{"formula": "cubic YTh3 intermetallic", "sg": "Pm-3m", "case": "neutral vacancy on the Th sublattice (V_Th), 32 atoms per supercell", "xc": "r²SCAN+rVV10+SOC", "DOS within ~0.4 eV of E_F [states/eV per atom]": 1.436}
{"formula": "covellite CuS", "sg": "P63/mmc", "case": "P substituting for S (5-fold site), 1 in 18", "xc": "vdW-DF2", "DOS within ~0.4 eV of E_F [states/eV per atom]": 0.337}
{"formula": "trigonal WRuSi (tungsten ruthenium silicide)", "sg": "P31m", "case": "Ge at the Si position (Ge_Si) (3-fold site), sublattice concentration 1/9", "xc": "PBE", "remark": "doubtful: the average over energy may be far from the value at the Fermi level itself, and can even change the other way", "DOS within ~0.4 eV of E_F [states/eV per atom]": 0.876}
{"formula": "Ta3WMo2", "sg": "Amm2", "xc": "PBEsol", "DOS within ~0.4 eV of E_F [states/eV per atom]": 0.694}
{"formula": "monoclinic Ag5CuSn2 intermetallic", "sg": "P21/m", "case": "Bi at the Sn position (Bi_Sn) (next to 11 Ag and 1 Cu), x_Bi = 12.5%", "xc": "LDA", "remark": "doubtful", "DOS within ~0.4 eV of E_F [states/eV per atom]": 0.268}
{"formula": "monoclinic VW2Si4Ge2", "sg": "Cm", "xc": "r2SCAN", "DOS within ~0.4 eV of E_F [states/eV per atom]": 0.279, "energy of mixing ΔE_mix (reference states: VW2Si6 and VW2Ge6, both in space group C2/m) [meV/atom]": 28.26}
{"formula": "anti-CdI2-type Ta2C", "case": "neutral vacancy on the Ta sublattice (V_Ta), 27 atoms per supercell", "xc": "PBEsol", "DOS within ~0.4 eV of E_F [states/eV per atom]": 0.423}
{"formula": "rhombohedral CdSnP2 (cadmium tin phosphide)", "sg": "R3m", "case": "Te at the P position (Te_P) (next to 3 Cd and 1 Sn), x_Te = 12.5%", "xc": "PBEsol", "DOS within ~0.4 eV of E_F [states/eV per atom]": 0.195}